DFT results

## BiSbV2O8 (Pnc2, no. 30)
DFT-r2SCAN results
volume: 13.3 Å³ per atom

## Li2BaAs2 (I4/mmm, no. 139), (100)-oriented surface, 11.2 Å thick
DFT-PBEsol results
electron affinity (EA): 2.46 eV

## LaAuGaAl2 (Imm2, no. 44), (100)-oriented surface, 4.3 Å thick
DFT (LDA) results
remark: doubtful: it includes the strain energy of another functional's geometry
surface energy γ: 1.36 J/m^2

## Pd2In (C2/m), neutral Pd vacancy (next to 6 In and 6 Pd), 36-atom cell, Pd-rich
PET-OMAD-S (machine-learned potential) results
formation energy: 1.39 eV

## MgLaPd2Zn (I-4m2), (100) surface, 8.0 Å film
DFT-r2SCAN results
surface energy γ: 1.12 J/m^2

## BiGaO3 (Pnma, no. 62)
DFT (LDA) results
remark: doubtful: it includes the strain energy of another functional's geometry
E_f: -1.86 eV/atom

## zinc-blende MgSe (F-43m, no. 216), Hf on the Mg site, 1 in every 27 substituted
r2SCAN+rVV10 results
remark: doubtful: the moment doesn't fit the electron count, so bands are partly filled on this k-mesh
net spin magnetic moment per cell: 1.752 μB
highest spin magnetic moment among all atomic sites: 0.929 μB

## V6Mo (C2/m, no. 12), (100)-oriented surface, 17.8 Å thick
DFT (LDA) results
electronic density of states near the Fermi level (within about 0.2 eV): 1.471 states/eV per atom